- InAlP<sub>2</sub>:Se (space group P-4m2) with Se substituting 6.25% of P, [Se_P] = 1.4×10²¹ cm⁻³, ordered alloy, periodic array of neutral dopants, at the undoped r2SCAN lattice, no spin-orbit coupling: HSE06 on r2SCAN geometries (remark: not checked against measurements) shift on doping of the lowest level into which the conduction band edge splits -0.319 eV, spectral weight of the lowest level into which the conduction band edge splits 43 %, shift on doping of the second-lowest level into which the conduction band edge splits 0.033 eV, spectral weight of the second-lowest level into which the conduction band edge splits 51 %